{"formula": "rhombohedral Fe2Mn2Al", "sg": "R-3m", "xc": "HISS", "N(E) within ~0.2 eV of E_F [states/eV per atom]": 0.464, "spin polarisation in the vicinity of the Fermi level [%]": -47.81, "largest on-site spin moment [Bohr magnetons]": 4.200}